Crystal; Space group; Case; Method; Remark; Surface energy per unit area [J m⁻²]
trigonal WHfN; #156; (11-20) face, t_film = 6.2 Å; MS1; doubtful: it includes the strain energy of another functional's geometry; 2.41
cubic NbFr2Br6; #225; (110) face, t_film = 15.2 Å; r2SCAN meta-GGA; -; 0.11
tetragonal Ir2FeW; #139; (100) face, t_film = 3.8 Å; LDA+SOC; doubtful: it includes the strain energy of another functional's geometry; 3.53
tetragonal mercury(II) sulfide; #136; (001) face, t_film = 12.5 Å; DFT-LDA; doubtful: it includes the strain energy of another functional's geometry; 0.39
tetragonal FeYB; #129; (100) face, t_film = 7.0 Å; SevenNet-l3i5 (machine-learned potential); -; 1.48
rhombohedral SnPbTe2; #166; (11-20) face, t_film = 9.0 Å; DFT-LDA; doubtful: it includes the strain energy of another functional's geometry; 0.40
Nb4CrN5; I4/m; (001) surface, 4.3 Å film; DFT (PBEsol); -; 1.25
PrAl2Si2; P-3m1; (10-11) surface, 6.4 Å film; DFT (PBEsol); -; 0.92
delafossite CuScO2; #166; (11-20) face, t_film = 8.0 Å; DFT (PBEsol); -; 1.13
tetragonal ZnBaGe3; #107; (100) face, t_film = 7.1 Å; BLYP; doubtful: it includes the strain energy of another functional's geometry; 0.24
MgVRu2; P4/mmm; (110) surface, 4.2 Å film; HSE06 hybrid DFT; doubtful: it includes the strain energy of another functional's geometry; 2.42
rhombohedral Ni2Se3; #167; (0001) face, t_film = 5.2 Å; DFT-LDA; doubtful: it includes the strain energy of another functional's geometry; 0.81
monoclinic Pd2AsSe; #14; (001) face, t_film = 5.7 Å; HSE06 hybrid DFT; doubtful: it includes the strain energy of another functional's geometry; 0.67
Ca4BiTe2I; I4/mmm; (100) surface, 9.5 Å film; DFT (PBEsol); -; 0.35
tetragonal AuZr4As; #124; (101) face, t_film = 6.3 Å; r2SCAN+SOC; doubtful: it includes the strain energy of another functional's geometry; 1.66
YZr2Ga; Cmcm; (110) surface, 4.2 Å film; r2SCAN+SOC; -; 1.59
orthorhombic NbTa2AsP2; #38; (010) face, t_film = 5.0 Å; HSE06 hybrid DFT; doubtful: it includes the strain energy of another functional's geometry; 2.55
hexagonal MoHfSi; #189; (10-10) face, t_film = 12.1 Å; PET-OMAD-S (machine-learned potential); -; 2.61
Hf2CN4; P-3m1; (10-11) surface, 11.3 Å film; SevenNet-0 (machine-learned potential); -; 0.83
orthorhombic Ru2YCP; #63; (100) face, t_film = 7.5 Å; SOGGA; doubtful: it includes the strain energy of another functional's geometry; 2.41
monoclinic Sn2BaCs2S4; #12; (010) face, t_film = 4.1 Å; DFT (PBEsol); -; 0.25
tetragonal PdRh8; #139; (110) face, t_film = 11.4 Å; WC; doubtful: it includes the strain energy of another functional's geometry; 2.95
monoclinic BiSn5Se6; #12; (010) face, t_film = 18.6 Å; r2SCAN+SOC; doubtful: it includes the strain energy of another functional's geometry; 0.25
monoclinic Ta3Zr2Si4; #14; (010) face, t_film = 13.6 Å; MACE-MPA-0 (machine-learned potential); -; 2.42